[DFT (PBEsol)] BaCa₃W₂O₆F₈ (P1, triclinic): calculated density = 5.109 g/cm3, average nearest-neighbor distance = 2.055 Å, lattice constant a = 6.856 Å, lattice parameter b = 7.113 Å, length of lattice vector c = 7.116 Å, mean separation ⟨d⟩ between barium and its 10 closest neighbors = 2.844 Å
[DFT (r2SCAN)] Ga3AlSb2As2 (Amm2): calculated density = 5.059 g/cm3, average nearest-neighbor distance = 2.529 Å, lattice constant a = 4.181 Å, lattice parameter b = 8.360 Å, length of lattice vector c = 11.82 Å, mean separation ⟨d⟩ between antimony and its 4 closest neighbors = 2.622 Å